Calculated properties

GFN1-xTB (tight binding) run on In₃Ga₂AlN₆ (P3m1, no. 156) finished: elastic constant C44 = 30.19 GPa
MACE-MPA-0 (machine-learned potential) run on VHfCN (P4/mmm, no. 123) finished: elastic constant C44 = 132.6 GPa, Poisson's ratio (Hill average) = 0.228, longitudinal speed of sound in a polycrystal = 6.842 km/s, transverse speed of sound in a polycrystal = 4.061 km/s, elastic Debye temperature = 606.3 K
PET-OMat-S (machine-learned potential) run on Mn₂FeTe₃ (R3̄c, no. 167) finished: elastic constant C44 = 31.20 GPa, Poisson's ratio (Hill average) = 0.193, longitudinal speed of sound in a polycrystal = 3.098 km/s, transverse speed of sound in a polycrystal = 1.912 km/s, elastic Debye temperature = 225.4 K
PET-OMat-S (machine-learned potential) run on TaRuCo2 (P4/mmm) finished: elastic constant C44 = 158.4 GPa, Poisson's ratio (Hill average) = 0.285, longitudinal speed of sound in a polycrystal = 5.551 km/s, transverse speed of sound in a polycrystal = 3.045 km/s, elastic Debye temperature = 430.0 K